## tetragonal double perovskite barium yttrium tantalate
r²SCAN results
high-frequency dielectric constant ε_∞ (r2SCAN): 4.26

## R-3 Te4O9(0001) on R-3m RbLuS2(10-14)
r2SCAN+rVV10 results
separation work: 0.408 J m-2
minimum atom–atom distance between film and substrate: 2.84 Å
interface dipole Δ: 0.239 eV

## β-Al0.5In0.25Ga1.25O3/β-Al1.5In0.25Ga0.25O3 heterojunction (substrate: β-Ga2O3(−201))
a dielectric-dependent hybrid + spin-orbit coupling results
remark: this method failed a lab check: barrier for holes
E_v(first layer) - E_v(second layer): 0.343 eV

## tetragonal BaTiO3(100) with a cubic VN(100) overlayer
r2SCAN+rVV10 results
minimum atom–atom distance between film and substrate: 2.01 Å
interface dipole Δ: -0.488 eV

## monoclinic LuTaO4(010) deposited on cubic Si(111)
r2SCAN+rVV10 with HSE06 band edges results
E_v(film) - E_v(substrate): -3.74 eV
E_c(film) - E_c(substrate): 0.850 eV

## Sc3P (Cmcm)
r²SCAN results
largest atom-resolved magnetic moment: 0.28 Bohr magnetons
spontaneous magnetization: 0.00 T
absolute value of the spin polarization at E_F: 0.00 %
energy gain of the FM state over the most stable alternative spin configuration: -6.5 meV per magnetic atom

## cubic YMg(100) with a hexagonal Hf(0001) overlayer
r2SCAN+rVV10 results
separation work: 2.63 J m-2
minimum atom–atom distance between film and substrate: 3.04 Å
ΔΦ (film relative to the substrate): 1.62 eV

## cubic NaF(100) with a face-centered cubic Au(100) overlayer
r2SCAN+rVV10 results
remark: this method failed a lab check: work of separation
separation work: 0.403 J m-2

## Cu(111) on Al2O3(01−12) (corundum structure)
r2SCAN+rVV10 results
interface distance d_int: 2.10 Å

## cubic ZnTe(110) deposited on rhombohedral double perovskite Ba2BiSbO6(10-14)
r2SCAN+rVV10 with HSE06 band edges results
E_v(film) - E_v(substrate): 1.71 eV
E_c(film) - E_c(substrate): 1.04 eV

## trigonal Te(10-10) with a tetragonal PbClF(001) overlayer
r2SCAN+rVV10 results
separation work: 0.220 J m-2
minimum atom–atom distance between film and substrate: 3.38 Å
interface dipole Δ: 0.120 eV

## β-In0.25Al0.75GaO3/β-Ga0.5Al1.5O3 heterojunction (substrate: β-AlGaO3(−201))
a dielectric-dependent hybrid + spin-orbit coupling results
remark: this method failed a lab check: barrier for holes
E_v(first layer) - E_v(second layer): 0.512 eV

## ScTc2SiC (Cmcm)
r²SCAN results
bulk modulus B: 191 GPa

## cubic SrO(100) with a hexagonal Zr(10-10) overlayer
r2SCAN+rVV10 results
remark: this method failed a lab check: work of separation
separation work: 1.32 J m-2

## orthorhombic Fe3Al2Si4(010) with a hexagonal Mg(10-11) overlayer, coincidence cell 3
r2SCAN+rVV10 results
separation work: 2.23 J m-2
minimum atom–atom distance between film and substrate: 2.66 Å
ΔΦ (film relative to the substrate): -0.220 eV

## body-centered cubic V(110)/hexagonal AlN(0001)A contact, coincidence cell 3
r2SCAN+rVV10 with HSE06 band edges results
remark: this method failed a lab check: a barrier's change between two metals on one substrate
φ_Bn: 3.01 eV
φ_Bp: 2.64 eV